Simulation summary

Q: What does r²SCAN+rVV10 give for NbSe₂Cl₂ (P1̄)?
A: The cell volume per atom is 23.6 A^3/atom.

Q: What does r²SCAN+U give for FeMn₂AsO₈ (Immm)?
A: The net spin moment is 0.00 μB per atom.